Calculated properties

| crystal | case | method | remark | result |
|---|---|---|---|---|
| zinc blende gallium monoarsenide | silicon–vacancy defect pair (Si_Ga–V_Ga), charge -1, spin 1/2, about C1 symmetry, nucleus: Ga with 4 As at 2.45 to 2.48 Å, 2.45 Å from the atom with the most spin | HSE06 | - | integrated spin magnetization in the atom's Voronoi volume 0.016 electrons; site-projected net spin of s character (PAW sphere) -0.002 electrons; p-orbital spin population in the atom's PAW sphere 0.005 electrons; d-orbital spin population in the atom's PAW sphere 0.008 electrons |
| first transition state in the aqueous cleavage of the Ge-Ge bond of Ge(GeH3)3-GeH3 (a cluster model of germanium) by HF with H3O⁺ | 3 further explicit waters, etchant at 1 mol/L, its parts already together, dissociative path; at this point: Ge-Ge breaks and 2 H transfers | ωB97M-V/SMD//B3LYP-D4 | - | WBI(Ge–Ge_leaving) 0.50; IAO charge on the central Ge atom 0.00 e; IAO partial charge of the leaving germanium atom 0.45 e |
| amorphous In-Zn mixed oxide with a molar In-to-Zn ratio of 1:2 | O atom (bonded to 2 In and 2 Zn at 2.01 to 2.34 Å), sample 5, generated by quenching, no defect introduced | r2SCAN | such values missed their lab check; a learned potential made the glass | C_Q(¹⁷O) -3.76 MHz; electric-field-gradient (EFG) asymmetry η 0.27 |
| bixbyite yttrium sesquioxide | aluminum–vacancy defect pair (Al_Y–V_O), most stable configuration of each charge state | r2SCAN | its two charges lie on unlike sites or axes; not checked against measurements | (+2/+1) level relative to the valence band maximum 2.70 eV; rate of change with pressure of ET − EV for the (+2/+1) level -13 meV/GPa; pressure coefficient of the (+2/+1) transition level relative to the conduction band, as depth below the CBM 41 meV/GPa |
| OH-terminated α-Al2O3(1-102) with terminal and bridging OH densities of 4.1 and 4.1 nm⁻², respectively | surface Al atom (bonded to 5 O, and to N of the adsorbate; 1.6 Å below the adsorbate-free surface's top heavy atom) beside intact adsorbed aniline, adsorbed at an areal density of 0.82/nm² | r²SCAN ΔSCF on r²SCAN+rVV10 geometries | its calibration, in a metal, may not carry over | EB(Al 2p3/2) (adsorbate-free surface E_vac = 0, calibrated to one experimental line) 79.00 eV |
| the reaction Rh(EtCp)(cod)* → Rh(EtCp)* + cod* on Rh(211) | cod: 1,5-cyclooctadiene | optB88-vdW//rev-vdW-DF2 | this method puts whole depositions too far uphill; an adsorbate's ring lies on the surface, and has nearly left its metal | reaction energy with each species adsorbed separately -1.68 eV |
| gaseous GeH(NH2)2 | name: diamidohydridogermanium | binary-encounter-Bethe (BEB) theory on G0W0 levels//ωB97X-D3(BJ) | this method missed its lab check | total electron ionization (EI) cross-section maximum 9.94 Å² |
| Ga- and P-codoped o-Hf0.5Zr0.5O2 (Pca2₁), Ga at 3.12% and P at 3.12% of the cation sublattice | fully relaxed, single Hf15Zr15GaPO64 SQS | LDA | not checked against measurements | lattice constant a 5.207 angstrom; unit-cell edge b 4.991 angstrom; unit-cell dimension along the c axis 5.015 angstrom |